Ga vacancy near the HfO$_2$/GaN(0001) interface, 3.5 Å inside GaN from interface 1 (GaN Ga face (0001) against HfO$_2$), bonded to 4 N, E$_F$ at the top of the GaN valence band, μ_Ga = μ(α-Ga) by HISS (remark: one site in one model; the defect moves or rebonds away from this site; includes a wider rearrangement of the stack; a hybrid's energy for a metal is a doubtful reference; not checked against measurements) → E$_f$ (q = +3) 1.51 eV, E$_f$ (q = +2) 3.11 eV
free-standing monolayer 1T-PtSe$_2$ with one Pt vacancy and one adsorbed Zn atom by RPBE on r2SCAN+rVV10 geometries (remark: not checked against measurements; may not be converged; a trap on the path costs more to leave; from below, a trap on the path costs more to leave; the highest hop lies on one face, not in the crossing; leaving the opening costs more) → activation energy for passing through the sheet from above, starting from the landing site 0.05 eV, E$_b$(bottom→top) through the sheet, referenced to the landing site 1.44 eV
β-Si$_3$N$_4$(0001) with 6.0 Si-H and 6.0 NH per nm², etch step (*N)2(*NH)SiH + HF(g) + H2O(g) → (*N)2SiHF···*NH2 + H2O(g) (HF adding across the Si-N back bond (to *NH), with H2O as the proton's relay), A$_{cell}$ = 1.50 nm² by RPBE//r2SCAN+rVV10 (remark: r2SCAN+rVV10 missed its lab check on barriers; a lower path may exist) → ΔE‡ relative to the adsorbed reactants 1.38 eV, transition-state energy minus the sum of the isolated reactant energies 1.06 eV, E(TS) − E(adsorbed products) 0.51 eV
Si3N4 on the polar faces of Al0.25Ga0.75N, N dangling bond (backed by two Si and one Al) (charge 0; spin moment 1 μB; 1.1 Å into the amorphous Si3N4 from the interface at the metal face (0001) of Al0.25Ga0.75N; nearest its centre are N at 0.0 Å, Si at 1.7 Å and Si at 1.8 Å) in a stack by PBEsol on HSE06 geometries (remark: atoms' shifts narrowly missed their lab check; one small model of the interface; the carrier is trapped on other atoms nearby) → defect-induced Al 2p BE shift in the initial-state approximation (one atom, 3.2 Å from the defect center) -0.04 eV, defect-induced Si 2p BE shift in the initial-state approximation (one atom, 3.3 Å from the defect center) -0.09 eV, defect-induced N 1s BE shift in the initial-state approximation (one atom, 3.5 Å from the defect center) -0.10 eV, defect-induced Ga 2p BE shift in the initial-state approximation (one atom, 3.6 Å from the defect center) -0.05 eV
amorphous InGaZnO$_4$ (a-InGaZnO$_4$), O atom (bonded to 2 In and 2 Zn; 3.32 Å from the defect) at interstitial H (charge +1; as a hydroxyl; nearest metals In at 2.5 Å, Zn at 2.5 Å, Zn at 2.5 Å, Ga at 2.8 Å and Zn at 3.1 Å) by r2SCAN (remark: not checked against measurements; a learned potential made the glass; without the cell's charged background, about 0.2 eV higher per unit of positive charge; with the core hole its sign may differ) → O 1s XPS binding energy shift (initial-state approximation) referenced to the mean of all O sites in the defect-free film 0.14 eV, defect-induced initial-state shift in the O 1s binding energy of the same atom 0.07 eV
gas-phase dissociative ionization e⁻ + CoCp(PF3) → CoCp⁺ + PF3 + 2 e⁻ by ωB97M-V//ωB97X-D3(BJ) (remark: not checked against measurements) → thermodynamic threshold energy at 0 K 8.40 eV
diamond (carbon), aluminum-tin pair (Al$_{C}$–Sn$_{C}$), charge 0, spin 1/2, about Cs symmetry, nucleus: C with 2 C at 1.45 Å, 1 Al at 1.76 Å and 1 Sn at 2.13 Å, with the most spin by r2SCAN on HSE06 geometries → spin density integrated over the atom's Voronoi cell 0.389 electrons
H transfer from adsorbed CH$_2$CNH to the Ni/Si-terminated NiSi(010) surface (unit cell with b < a < c) to give CH$_2$CN* and H* by optB88-vdW//rev-vdW-DF2 (remark: the same calculation in rev-vdW-DF2 missed its lab check) → reaction barrier measured from the adsorbed reactant 1.39 eV, apparent activation energy relative to the gas-phase reactant -1.42 eV
Al(CH$_3$)ClI* dissociating to AlClI* + CH$_3$* on Al/Cu-terminated η2 CuAl(001) in the b < c < a axis convention by optB88-vdW//rev-vdW-DF2 (remark: this method puts whole depositions too far uphill) → reaction energy at infinite separation of the adsorbed species 0.19 eV
alpha-alumina, silicon-oxygen pair (Si$_{Al}$–O$_{i}$), charge 0, spin 1/2, about C1 symmetry, nucleus: Al with 6 O at 1.83 to 2.06 Å, 2.31 Å from the atom with the most spin by HSE06 (remark: this charge is never the stable one; the isotropic part lacks core polarization) → aluminum-27 A-tensor principal value closest to zero -18.4 MHz, principal ²⁷Al hyperfine coupling of second-largest magnitude -20.9 MHz, largest-magnitude principal component of A(²⁷Al) -21.1 MHz
cation-codoped polar orthorhombic HfO$_2$ containing Sr (3.12% of cation sites) and Nb (6.25% of cation sites), unstressed, disorder represented by a single Hf$_{29}$Nb$_2$SrO$_{64}$ quasirandom cell by LDA (remark: not checked against measurements) → K$_{VRH}$ 229 GPa, polycrystalline shear modulus in the Hill approximation 115 GPa
low quartz (silica), gallium-gallium pair (Ga$_{Si}$–Ga$_{Si}$), charge -1, spin 1/2, about C1 symmetry, nucleus: Ga with 4 O at 1.77 to 1.92 Å, part of the defect, 1.92 Å from the atom with the most spin by PBEsol on HSE06 geometries (remark: the isotropic part lacks core polarization) → isotropic hyperfine parameter a(⁶⁹Ga) -77.3 MHz, dipolar hyperfine coupling T(⁶⁹Ga) (A∥ = A$_{iso}$ + 2T) -1.78 MHz
wurtzite aluminum nitride, iridium incorporated on the aluminum sublattice, charge +1, spin 1/2, about C1 symmetry, nucleus: Ir with 4 N at 1.97 to 2.06 Å, part of the defect and with the most spin by PBEsol on HSE06 geometries (remark: transition-metal guests' couplings missed their lab check; the orbital term is left out, and may be large; the isotropic part lacks core polarization) → anisotropic ¹⁹³Ir hyperfine constant b (A∥ = a + 2b) 22.9 MHz
amorphous H$_{12}$Si$_{108}$ (a-Si:H, 10 at.% H), reaction Si-Si + HCl → Si-Cl + H-Si of one molecule with one Si-Si bond, at one 2.41 Å bond picked as typical, with the attacked Si bonded to 4 Si, and the leaving Si to 4 Si at angles of 90°, 107° and 118° to the bond, at the transition state by r2SCAN+rVV10 (remark: a learned potential made the glass; other bonds change too; the highest of 2 saddles) → atoms-in-molecules (AIM) charge on the Si undergoing attack -0.01 e, q$_{Bader}$(leaving Si) 0.02 e, QTAIM charge of the molecule's Cl atom -0.57 e, Bader charge of the transferred hydrogen -0.07 e
bilayer of a-Al$_2$O$_3$ on top of a-InGaZnO$_4$, O atom (bonded to 3 Ga at 1.87 to 1.95 Å; 3.5 Å from the defect's centre; 3.9 Å into the amorphous InGaZnO4 from the interface) at N on O's site with added H (charge 0; 0.7 Å into the amorphous InGaZnO4 from the interface) in a stack by HSE06 (remark: one small model of the interface; includes a wider rearrangement of the stack) → ground-state intrinsic atomic orbital (IAO) charge on the oxygen atom -0.79 e
HfZrO$_4$ (HZO) in No. 7, gallium-tungsten pair (Ga$_{Hf}$–W$_{Hf}$), ordered phase of the alloy, minimum-energy defect configuration at each q by HSE06 (remark: it may have changed its form; not checked against measurements) → strain-induced shift in formation energy under +2% in-plane biaxial strain on (001), q = +1, E$_F$ = E$_{VBM}$ -154 meV
HfO2 in Pca21, Y on Hf's site next to Zr on Hf's site, charge +1, spin 1, about C1 symmetry, nucleus: O with 2 Hf at 2.10 to 2.14 Å, 1 O at 2.31 Å and 1 Y at 2.37 Å, 4.39 Å from the atom with the most spin by DD-PBE0 on HSE06 geometries (remark: the electron may be partly the host's own) → isotropic hyperfine parameter a for ¹⁷O -24.7 MHz, A$_{dip}$(¹⁷O) (A∥ = A$_{iso}$ + 2A_dip) -44.6 MHz, electric quadrupole interaction constant eQV_zz/h of O-17 -9.43 MHz, spin density integrated over the atom's Voronoi cell 0.568 electrons
cubic ZnS (F-43m) with Cl on 6.25% of the S sites (1.6×10²¹ cm⁻³), periodic array of neutral dopants, at the undoped r2SCAN lattice, no spin-orbit coupling by TASK on r2SCAN geometries (remark: not checked against measurements) → dopant-induced VB edge shift (host-core reference) -0.101 eV, Bloch spectral weight of the VB edge 94 %, proportion of the VBM wavefunction residing on Cl 1.2 %, host-core-aligned shift of the conduction band minimum (CBM) with doping -0.186 eV, Bloch spectral weight of the CB edge 99 %, fraction of the conduction band edge state on chlorine 2.7 %
Mn at the Ir/α-Al$_2$O$_3$ coincidence phase boundary, (111) plane of Ir against the Al-terminated (0001) plane of α-Al$_2$O$_3$, solute occupying the most open Ir site, one per 0.77 nm², surface cells matched 3:1, rotated by 30°, Al$_2$O$_3$ strained -1.1% and -1.1% by r2SCAN (remark: not checked against measurements; an idealized interface, with no sites tried inside the Al2O3; the cell's two interfaces act on each other across the thin layer) → segregation energy relative to a substitutional site in bulk Ir (negative = favorable segregation) -0.15 eV
CHCCCHO adsorbed on Ir(100) by r2SCAN+rVV10//rev-vdW-DF2 (remark: the same calculation in rev-vdW-DF2 missed its lab check) → reaction energy to form it from the gases CH$_4$, H$_2$O and H$_2$ 4.69 eV
diamond cubic silicon in No. 227, platinum-carbon pair (Pt$_{Si}$–C$_{i}$), N↑ − N↓ equivalent to 0 μB at q = 0 and 1 μB at q = -1, higher-lying local minimum at q = 0 by DD-r2SCAN (remark: the same atoms are lower as another defect; a lower electronic state was found; the carrier changes its orbital on the way; from an extrapolated curve; such barriers missed their lab check, and real ones can be far lower) → electron capture barrier E$_b$ (classical, CCD, initial charge state q = 0) 0.00 eV, hole capture barrier E$_b$ (classical, CCD, initial charge state q = -1) 0.00 eV
diamond-cubic germanium, aluminum-nitrogen pair (Al$_{Ge}$–N$_{Ge}$), total magnetic moment 1 μB for q = -1 and 0 μB for q = -2 by DD-r2SCAN (remark: one charge is never the lowest (negative U)) → total mass-weighted distortion ΔQ (-1/-2) 3.44 amu^½ Å, maximum displacement of any atom between the q = -1 and q = -2 geometries 0.36 angstrom
the reaction Si2H6* → SiH3SiH2* + H* on Si-terminated IrSi(011) (axes b < a < c) precovered with 7.6 Si per nm², 1.57 nm² cell by RPBE//rev-vdW-DF2 (remark: the reactant is unbound in this method, so this means little) → reaction barrier measured from the adsorbed reactant 0.26 eV
amorphous In-Ga-Zn-O (In:Ga:Zn = 1:2:1), O atom (bonded to 1 In and 2 Ga; 3.24 Å from the defect) at an O vacancy (charge 0; the missing O was bonded to 1 In, 1 Ga and 1 Zn; nearest metals Ga at 1.6 Å, Zn at 1.8 Å, In at 2.5 Å, Zn at 3.2 Å and Ga at 3.3 Å) by r2SCAN (remark: not checked against measurements; a learned potential made the glass; with the core hole its sign may differ) → O 1s XPS binding energy shift (initial-state approximation) referenced to the mean of all O sites in the defect-free film 0.77 eV, defect-induced initial-state shift in the O 1s binding energy of the same atom 0.31 eV